At the TASK on r2SCAN+rVV10 geometries level, a w-Al0.67Sc0.33N(0001) capacitor (Pt(111) electrodes, shorted, V = 0) (8 cation planes thick, ordered alloy with zigzag chains of the rarer cation, fcc Pt strained to fit the film, abrupt single-domain model, with 1/3 H added for each outermost cation at its top interface, polarized toward the top interface) (remark: the same calculation in HSE06 missed its lab check) shows an electron barrier (interface that the polarization points away from) of 2.37 eV, an electron barrier (interface that the polarization points toward) of 2.65 eV, a hole barrier (interface that the polarization points away from) of 1.62 eV and a hole barrier (interface that the polarization points toward) of 1.34 eV.

According to RPBE//rev-vdW-DF2, B2 adsorbed on CsCl-type RuSi(110) with Ru/Si termination (remark: the same calculation in rev-vdW-DF2 missed its lab check) has a formation energy (against BH3(g) and H2(g)) of -0.22 eV.

According to ωB97M-V/SMD//B3LYP-D4, the first transition state in the aqueous cleavage of the Si-O bond of Si(OSi(OH)3)2(OH)-OSi(OH)3 (a cluster model of SiO2) by water (3 further explicit waters, in pure water, associative path; at this point: Si-O forms and H transfer) has a Si-O Wiberg bond order (bond to the leaving group) of 0.63, an intrinsic atomic orbital charge on the central Si of 1.88 e, an intrinsic atomic orbital charge on the leaving O of -1.02 e and a Si-O Wiberg bond order (forming bond) of 0.44.

According to ωB97M-V//ωB97X-D3(BJ), the gas-phase dissociation MoCl5(NHMe2)⁻ → MoCl5⁻ + HNMe2 (remark: not checked against measurements; far from the other functionals) has a dissociation energy at 0 K of 0.91 eV.

According to ωB97M-V//PBE0-D3(BJ), the gas-phase reaction [InCl2(SH)]2 → 2 InCl2(SH) (remark: not checked against measurements) has a dissociation enthalpy at 298 K of 140.0 kJ/mol, a Gibbs energy of reaction at 298 K and 1 bar of 80 kJ/mol, a Gibbs energy of reaction at 500 K and 1 bar of 36 kJ/mol and a Gibbs energy of reaction at 700 K and 1 bar of -8 kJ/mol.

At the r2SCAN level, bulk SnO2 (P42/mnm) in which Hf substitutes for 4.17 mol% of the Sn (dopant density 1.1×10²¹ cm⁻³) (periodic array of neutral dopants, at the undoped r2SCAN lattice, no spin-orbit coupling) (remark: the same calculation in HSE06 missed its lab check) shows a calculated change in the band gap on doping (between the host-like band edges) of 0.158 eV.

At the optB86b-vdW on r2SCAN geometries level, vacancy-mediated cobalt diffusion in cubic Ir in Fm-3m, #225 (on Ir's site, paired with a vacancy of Ir) (remark: the same calculation in r2SCAN missed its lab check on differences between solutes) shows an activation energy of diffusion with equilibrium vacancies of 4.08 eV and an activation energy of diffusion at a fixed vacancy concentration of 2.32 eV.

According to B2GP-PLYP-D3(BJ)//ωB97X-D3(BJ), the gas-phase ion-pair formation e⁻ + GaF3(thf) → GaF3⁻ + THF⁺ + e⁻ (thf: tetrahydrofuran) (remark: not checked against measurements) has a thermochemical threshold energy at 0 K of 9.01 eV.

According to PBEsol ΔSCF on r2SCAN+rVV10 geometries, an O atom (in C3H8ClOSi; bonded to H and Si; accepting an H bond from O, donating an H bond to O) of the adsorbed product of the step O-Si(nPr)Cl2* + H2O → O-Si(nPr)Cl(OH)* + HCl (earlier: Si(nPr)Cl3 binds at O-H and loses Cl as HCl) on α-cristobalite SiO2(101) with 4.9 single silanols per nm² (coverage 0.61 per nm²) (remark: its lab check passed, but had no case like this; the product may have lower forms) has a core-level O 1s binding energy (from the vacuum level of the adsorbate-free surface, calibrated to one measured line) of 538.23 eV and a core-level O 1s binding-energy shift (relative to the substrate's own line) of 0.29 eV.

At the PBE0-D3(BJ) level, gaseous SbPhCl2 shows a Sb-C distance (centre to ligand) of 2.127 Å, a Sb-Cl distance (centre to ligand) of 2.351 Å, an intrinsic atomic orbital charge on the central Sb of 0.97 e and a Bader charge on the central Sb of 1.45 e.

According to r2SCAN, Ce-doped monoclinic Hf0.5Zr0.5O2 (P21/c) with 12.5% of cation sites substituted (stress-free, one quasi-random Hf14Zr14Ce4O64 cell) has a shortest edge of the pseudocubic cell of 5.201 Å, a middle edge of the pseudocubic cell of 5.227 Å and a longest edge of the pseudocubic cell of 5.382 Å.

According to HSE06-D3(BJ)//r2SCAN+rVV10, the reaction C4H12NSi* + H2 → C4H13NSi + H* at a full inhibitor layer of bis(dimethylamino)dimethylsilane (bound by SiMe2(NMe2)2 + H* → SiC4H12N* + C2H7N; 1.8 per nm²) on amorphous Al2O3 with 7.2 OH per 100 Å² of surface (1.11 nm² cell) (remark: r2SCAN+rVV10 missed its lab check on layers' densities and losses; one patch of a glass that a learned potential made; the slab has a lower form) has an activation barrier (from the adsorbed state) of 2.52 eV, a transition-state energy (relative to the separated reactants) of 2.42 eV, a reaction energy (from the separated reactants to the adsorbed products) of 1.34 eV, a reaction energy (from the separated reactants to the separated products) of 2.15 eV, a reaction energy (from the separated reactants to the separated products, with the surface annealed) of 1.98 eV and a desorption energy of the gaseous product of 0.81 eV.

According to transition-state theory on r2SCAN-D4//PBE0-D3(BJ), the gas-phase reaction PBr3 + NH3 → PBr2(NH2) + HBr (remark: not checked against measurements; the barrier from the reactants' complex may be much higher) has a log10 of the rate per molecule in s⁻¹ under 100 Pa of the co-reactant (200 °C) of 0.4, a log10 of the rate per molecule in s⁻¹ under 100 Pa of the co-reactant (300 °C) of 0.8 and a log10 of the rate per molecule in s⁻¹ under 100 Pa of the co-reactant (400 °C) of 1.1.

At the LAK on r2SCAN geometries level, an O atom (bonded to 2 In and 2 Ga; 2.80 Å from the defect) at an O vacancy holding one H (charge +1; as H on metal; the missing O was bonded to 1 In and 2 Ga; nearest metals Ga at 2.1 Å, Ga at 2.5 Å, In at 3.1 Å, Ga at 3.2 Å and Ga at 3.6 Å) in amorphous indium gallium oxide with an atomic In:Ga ratio of 2:1 (remark: such values missed their lab check; a learned potential made the glass) shows a quadrupole coupling C_Q of ¹⁷O of -1.47 MHz.

At the scalar-relativistic Hartree-Fock level, an isolated pair of neutral As and Os atoms (lowest electronic state found, relative to the separate atoms) (remark: not checked against measurements) shows an interaction energy (0.35 Å apart) of 8612.2 eV, an interaction energy (0.4 Å apart) of 5878.4 eV, an interaction energy (0.45 Å apart) of 4146.0 eV, an interaction energy (0.5 Å apart) of 2977.0 eV, an interaction energy (0.6 Å apart) of 1555.3 eV and an interaction energy (0.7 Å apart) of 861.6 eV.

At the r2SCAN level, a Zn atom (bonded to 3 O; to 4 O without the defect; 1.74 Å from the defect) at an O vacancy (charge 0; the missing O was bonded to 2 In and 1 Zn; nearest metals Zn at 1.7 Å, In at 1.8 Å, In at 2.3 Å, Ga at 3.2 Å and Ga at 3.2 Å) in amorphous InGaZnO4 (cooled at 270 K/ps) (remark: such values missed their lab check; a learned potential made the glass) shows a quadrupole coupling C_Q of ⁶⁷Zn of 11.9 MHz and a field-gradient asymmetry η of 0.25.